compound; symmetry; functional; remark; formation enthalpy [eV atom⁻¹]; observed
ordered PtS0.5Se1.5; Pm; DFT (LDA); doubtful: it includes the strain energy of another functional's geometry; -0.40; -
SrZrPd2; P4/mmm; MACE-MPA-0 (machine-learned potential); -; -0.60; -
1T-CoSe2; -; rVV10; -; -0.26; CoSe2 (phase not stated): formation enthalpy = -105.5 kJ/mol (298 K)
Sn2ZrF8; C2/m; r2SCAN-L; doubtful: it includes the strain energy of another functional's geometry; -3.00; -
NiAl2; C2/m; DFT (r2SCAN); -; -0.29; -
Ta2W3Si10; C2/m; OFR2; doubtful: it includes the strain energy of another functional's geometry; -0.33; -
ScInGaAlAs4; Pm; LAK; doubtful: it includes the strain energy of another functional's geometry; -0.57; -
TiRuRhZn; P4mm; DFT (LDA); doubtful: it includes the strain energy of another functional's geometry; -0.57; -
OsAl2B2; P4/mbm; RPA@r2SCAN; -; -0.24; -
VGe; P213; DFT (r2SCAN); -; -0.26; -
CsNaSb; I4/mmm; PET-MAD-S 1.6 (machine-learned potential); -; -0.55; -
ordered CdS0.5Te0.25Se0.25; I-4; vdW-DF3-opt2; -; -0.57; -
YLu2Ni3In3; Amm2; DFT (r2SCAN); -; -0.55; -
Pt3Pd3Ge2Si; P-6; r2SCAN+SOC; -; -0.55; -
Zr8Pd5Pt3Sn2Ge2Si4; Cm; AM05; doubtful: it includes the strain energy of another functional's geometry; -0.88; -
ScLiHfSe4; Imma; vdW-DF-cx; doubtful: it includes the strain energy of another functional's geometry; -1.48; -